Computed values

crystal & symmetry & system & functional & remark & result \\
\hline
gaseous ZrCp2Me & - & name: bis(cyclopentadienyl)(methyl)zirconium & ωB97M-V//ωB97X-D3(BJ) & not checked against measurements & vertical ionization energy 5.73 eV; adiabatic IP 5.71 eV \\
aqueous Ge-H scission on germanium (Ge(GeH3)(OH)2-H cluster) with F⁻ as the etching species & - & 3 additional explicit water molecules, 1 M etchant, associative mechanism & PBE0-D3(BJ)/SMD//B3LYP-D4 & this method missed its lab check; ωB97M-V's barriers for Ge and SiGe are far above those from measured etch rates & ΔG‡ at 25 °C (maximum rise in G from the reactants or any prior minimum) 137.0 kJ/mol; log₁₀(k_TST/s⁻¹) per bond (25 °C, [etchant] = 1 M) -11.2 \\
gaseous Si(vinyl)4 & - & name: tetravinylsilane & binary-encounter-Bethe (BEB) theory on Hartree-Fock orbitals with an ωB97M-V threshold & not checked against measurements & total electron-impact ionization cross section at 10 eV 0.0539 Å²; total electron-impact ionization cross section at 12 eV 1.15 Å²; total electron-impact ionization cross section at 15 eV 3.65 Å²; total electron-impact ionization cross section at 20 eV 8.34 Å²; total electron-impact ionization cross section at 30 eV 15.4 Å²; total electron-impact ionization cross section at 50 eV 21.2 Å² \\
Cl-covered Si(001)-2×1 & - & band of the antisymmetric Si-Cl stretch of Cl bonded to Si (2 modes per cell) at the reacting site after the step SiCl2(g) + Cl* → SiCl3* (at a surface Ge atom next to Ge), 2.4 nm² cell & r²SCAN+rVV10 & not checked against measurements; this method's intensities are noisy on Si and Ge, and weak ones by twofold or more; the product may have lower forms & infrared intensity per cell for polarization perpendicular to the surface 24 km/mol \\
gas-phase dissociative electron attachment e⁻ + Si2H5(NiPr2) → SiH3SiHN(CH(CH3)2)2 + H⁻ & - & parent molecule: (diisopropylamino)disilane & r²SCAN-D4//ωB97X-D3(BJ) & not checked against measurements & thermochemical threshold at 0 K 2.74 eV \\
AlN (aluminum nitride) & - & H_i–C_N center, charge +1, spin 1/2, about Cs symmetry, nucleus: N with 4 Al at 1.87 to 1.90 Å, 3.03 Å from the atom with the most spin, mean of 2 alike & DD-PBE0 on HSE06 geometries & - & isotropic part of the nitrogen-14 hyperfine tensor 3.80 MHz; ¹⁴N anisotropic hyperfine constant b (A∥ = a + 2b) 2.94 MHz; ¹⁴N quadrupole coupling constant e²qQ/h 0.24 MHz; N↑ − N↓ in the atom's Voronoi cell 0.052 electrons \\
Hf0.5Zr0.5O2 with the monoclinic P21/c structure, Sm acceptors on 6.25% of the cation sublattice, O-site vacancies (1.56%) providing charge compensation & - & σ = 0, single SQS configuration, Hf15Zr15Sm2O63 & r²SCAN+rVV10 & - & mean qB(Sm) 2.20 e; mean qB(Hf) 2.72 e; mean qB(Zr) 2.68 e; mean qB(O) -1.35 e \\
gas-phase reaction SeBr2 → SeBr + Br & - & - & a collision-limit estimate on ωB97M(2)//PBE0-D3(BJ) & not checked against measurements & upper bound on log10(k∞/s⁻¹) at 200 °C -5.8; upper bound on log10(k∞/s⁻¹) at 300 °C -2.0; upper bound on log10(k∞/s⁻¹) at 400 °C 0.6 \\
dissociation of cyclo[CH2CH2CHCHCH]* into CpH* and H* on the Mo(321) surface & - & - & optB88-vdW//rev-vdW-DF2 & the same calculation in rev-vdW-DF2 missed its lab check & Ea from the adsorbed reactant 0.40 eV \\
the gas-phase dissociative electron attachment e⁻ + SiH3(NHMe) → SiH3⁻ + NHMe & - & - & ωB97M-V//ωB97X-D3(BJ) & not checked against measurements & thermochemical threshold at 0 K 2.66 eV \\
(10-14) CoCl2 surface & - & reaction Co* + 2 Cl* + Hhfac(g) → Co vacancy + CoCl(hfac)(g) + HCl(g) at a top Co atom (originally bonded to 5 Cl), surface unit cell of 1.49 nm² & ωB97M-V//r²SCAN+rVV10 & r2SCAN+rVV10 missed its lab check on which materials etch & energy of the overall reaction per atom removed 2.82 eV \\
La-doped rutile TiO2 with 2 La replacing Ti and 1 O vacancy per 8 formula units & - & lowest-energy arrangement considered, 0% biaxial epitaxial strain, (001) film, SG P1 & HSE06 on r²SCAN+rVV10 geometries & not checked against measurements; the rutile cell is partly reconstructed & calculated band-gap energy 4.32 eV \\
ClF3/m-HfO2(-111) (clean surface) & - & molecularly adsorbed at 0.76 per nm² & r²SCAN+rVV10 & at best metastable, as a reacted form is lower in r2SCAN+rVV10 & adsorbate charge state from Bader charge analysis (net charge, electron gain negative) -0.41 e; vacuum level shift upon adsorption 0.53 eV \\
amorphous oxide of In and Zn in the atomic ratio 1:3 & - & O atom (neighbours Zn at 2.02 Å (which has 4 O), Zn at 2.04 Å (4 O), In at 2.13 Å (5 O), In at 2.57 Å (6 O), In at 2.62 Å (5 O); 1.77 Å from the defect) at an O vacancy (charge +2; the missing O was bonded to 3 In and 1 Zn; nearest metals In at 2.0 Å, In at 2.2 Å, In at 2.6 Å, Zn at 2.8 Å and Zn at 2.9 Å), 1 eV broadening, energies calibrated against the measured ZnO peak & LAK with a full core hole on r²SCAN geometries & such values missed their lab check; a learned potential made the glass; includes a lasting rearrangement of the glass & O K-edge absorption onset at a cross section of 0.25 Mb 531.02 eV; O K-edge absorption centroid position in the 528–548 eV window 538.39 eV; energy of the 1st of 3 peaks in the oxygen K-edge X-ray absorption spectrum 532.5 eV; O K-edge absorption peak energy (2nd of 3 peaks) 537.4 eV; energy of the 3rd of 3 peaks in the O K-edge XAS spectrum 547.2 eV \\
single gas-phase pair of neutral Be and Ni atoms & - & pair energy minus the sum of the isolated-atom energies, lowest state found & scalar-relativistic PBE0 & not checked against measurements & energy relative to the separated atoms at R = 1.4 Å 0.779 eV; energy relative to the separated atoms at R = 1.5 Å -0.108 eV; energy relative to the separated atoms at R = 1.6 Å -0.600 eV \\
B-tantalum pentoxide & - & Mn_Ta center, Δμi = 0 for all elements, relative to the elemental phases & r²SCAN with HSE06 band edges & not checked against measurements & formation energy with the Fermi level at midgap 5.26 eV; most stable charge state with the Fermi level at midgap -1 e \\
Al2O3 (alumina) & - & Al knock-on, corundum structure, PKA coordinated by 6 O, 190-atom supercell at 0 K, recoil direction [1 -0.1 -0.9 0.02], 42° from the direction to a bonded neighbor, impact parameter 0.5 Å with the Al atom 2.8 Å ahead & r²SCAN molecular dynamics & - & highest kinetic energy reached by any atom except the primary knock-on atom after a recoil of 11.9 eV 1.9 eV; highest kinetic energy reached by any atom except the primary knock-on atom after a recoil of 17.2 eV 3.4 eV; highest kinetic energy reached by any atom except the primary knock-on atom after a recoil of 20.6 eV 4.5 eV; highest kinetic energy reached by any atom except the primary knock-on atom after a recoil of 24.8 eV 6.1 eV; highest kinetic energy reached by any atom except the primary knock-on atom after a recoil of 29.7 eV 8.2 eV; highest kinetic energy reached by any atom except the primary knock-on atom after a recoil of 35.7 eV 11.1 eV \\
gaseous CoF(OH) & - & name: fluoro(hydroxo)cobalt & binary-encounter-Bethe (BEB) theory on Hartree-Fock orbitals with an ωB97M-V threshold & not checked against measurements; its ionization threshold is unsure; Hartree-Fock's electronic state may differ from DFT's & maximum total electron-impact ionization cross section 5.80 Å²; electron ionization (EI) cross-section peak energy 113 eV \\
V_O+2H complex in a-Ga2O3 & - & mean of the values at the individual sites & r2SCAN & a learned potential made the glass; not checked against measurements & minimum elementary-step reaction barrier from two metal-coordinated H to H2 (defect charge 0) 1.35 eV; ΔE‡ of the lowest-barrier H hop among metals, defect charge 0 0.88 eV; lowest one-step barrier height ΔE‡ from a pair of M–H species to M–H plus hydroxyl (q = 0) 1.36 eV \\
a-InGaZnO4 obtained at a quenching rate of 3 K ps⁻¹ & - & Ga atom (bonded to 4 O; 2.69 Å from the defect) at an O vacancy (charge +2; the missing O was bonded to 2 In, 1 Ga and 1 Zn; nearest metals In at 2.3 Å, Zn at 2.4 Å, In at 2.4 Å, Ga at 2.7 Å and Zn at 3.2 Å) & LAK on r²SCAN geometries & such values missed their lab check; a learned potential made the glass & quadrupole interaction constant C_Q of the ⁷¹Ga nucleus 33.7 MHz \\
CO2 adsorbed on amorphous SiO2 with 4.1 OH per nm² & - & coverage 0.69 per nm², intact & HSE06-D3//r²SCAN+rVV10 & the same calculation in r2SCAN+rVV10 missed its lab check; one small patch, and a learned potential made the glass; the surface is metastable, as it has a lower form; at best metastable, as a reacted form is lower in r2SCAN+rVV10 & adsorption energy E_ads (negative = exothermic) -0.39 eV \\
PdAl & P213 & interstitial C & r2SCAN & not checked against measurements & ΔEf relative to the most stable C site (Pd-rich limit set by E_f = 0 for a native defect) 0.00 eV; ΔEf relative to the most stable C site (Al-rich limit set by E_f = 0 for a native defect) 0.00 eV; defect formation energy relative to the lowest-energy C site, with chemical potentials halfway between their extremes 0.00 eV \\
TaC (tantalum carbide) & Fm-3m & Ni impurity, chemical-potential range limited by precipitation of the pure elements or by vacancies forming spontaneously, without other compounds as competing phases & PBEsol on r²SCAN geometries & the same calculation in r2SCAN missed its lab check; this route is in doubt & Q (V_Ta mechanism, equilibrium, Ta-rich, from the most stable site) 8.35 eV; equilibrium activation energy for diffusion by the Ta vacancy mechanism, relative to its most stable site (C-rich limit) 7.06 eV \\
silicon dangling bond back-bonded to three oxygen atoms near the interface of SiO2 with Si(111) & - & z = 4.8 Å into amorphous SiO2, with z = 0 at interface 2 & TASK & one site in one model; one charge is only metastable; the same calculation in HSE06 missed its lab check & thermodynamic charge-state transition energy (+1/0) from the top of the silicon valence band -0.33 eV; thermodynamic charge-state transition energy (0/-1) from the top of the silicon valence band 2.00 eV \\
gas-phase reaction Zn(NEtMe)2 → ZnH(NEtMe) + MeN=CHMe & - & - & ωB97M(2)//PBE0-D3(BJ) & not checked against measurements & enthalpy of reaction at 298 K 83.9 kJ/mol \\
one Cs atom on free-standing pristine monolayer 1T-HfS2 & - & at the transition state for passing through & r²SCAN+rVV10 & - & absolute out-of-plane displacement from the sheet mid-plane 0.20 Å; electrons lost by Cs according to Bader charge analysis 0.71 e; shortest Cs-Hf distance 2.89 Å; shortest Cs-S distance 2.91 Å; deformation energy of the sheet 6.01 eV \\
gaseous ZnMe(hmds) & - & name: (bis(trimethylsilyl)amido)(methyl)zinc & ωB97M-V//ωB97X-D3(BJ) & the ion is at best metastable & zinc 4s content of the orbital containing the added electron in the relaxed negative ion 43 %; carbon 2p content of the orbital containing the added electron in the relaxed negative ion 11 %; carbon 2s content of the orbital containing the added electron in the relaxed negative ion 5 %; nitrogen 2p content of the orbital containing the added electron in the relaxed negative ion 5 %; residual weight of the relaxed anion's extra-electron orbital after projecting out the occupied free-atom shells 30 %; √⟨r²⟩ of the excess-electron orbital at the anion's equilibrium structure 2.4 Å \\
the aqueous reaction H2O2 + GeF(SiH3)3 → H2O + GeF(SiH3)2(OSiH3) & - & undissociated molecules at 1 mol/L in pure water, no explicit solvent & PBE0-D3(BJ)/SMD//B3LYP-D4 & checked against only a few measurements & ΔG_rxn at 25 °C -416.8 kJ/mol \\
an extra Ca atom in organosilicate glass (SiCOH) with one methyl group to three Si & - & charge 0, mean over cells' lowest sites & r2SCAN & the glass is a bond-switching model & electrons lost by Ca according to Bader charge analysis 1.61 e; N↑ − N↓ 0 Bohr magnetons \\
WC (tungsten carbide) & P-6m2 & isolated 0.76 nm thick (10-10) slab, 6 atomic planes, top and bottom surfaces differ, upper one terminated by C & RPBE on rescaled r²SCAN geometries & this method missed its lab check on elements' work functions & average work function of the top and bottom surfaces 5.15 eV \\
gaseous TeMe(CF3)⁺ & - & doublet, cation of: methyl(trifluoromethyl)tellurium & ωB97X-D3(BJ) & - & smallest tellurium–carbon internuclear separation (central atom to ligand) 2.098 Å; longest Te(center)–C(ligand) distance 2.205 Å; C–Te–C interatomic angle 93 ° \\
Pt adatom on the Si-terminated (110) surface of I4/mmm Pt2Si & - & lowest-energy termination, no surface reconstruction & r2SCAN & not checked against measurements & jump attempt frequency across [-110] in Vineyard's harmonic transition state theory 4.3 THz; unstable-mode frequency at the saddle point, across [-110] (magnitude) 0.9 THz \\